Computed values

crystal & functional & remark & net magnetic moment [μB/atom] \\
\hline
Mn2Ta Laves phase & vdW-DF3-opt2 & in its own antiferromagnetic order & 0.00 \\